Calculated properties

crystal & space group & functional & remark & mean altermagnetic spin-splitting energy calculated with the HSE06 hybrid functional [eV] \\
\hline
Mn4SiO10 & P-421m, no. 113 & a study of an altermagnet's splitting in HSE06 (with r2SCAN's k-mesh correction) & from a coarse k-mesh & 0.027 \\